| compound | functional | C-Si distance in the transition state (breaking bond) [Å] | magnitude of the transition state's imaginary frequency (rigid slab) [cm-1] | net Bader charge on the adsorbate in the transition state [e] | zero-point correction to the forward barrier [eV] |
|---|---|---|---|---|---|
| surface reaction SiF2CH3(a) → CH3(a) + SiF2(a) on ZrSi2(021) terminated by Si (cell with c < a < b) | rev-vdW-DF2 | 2.04 | 193 | -0.50 | -0.05 |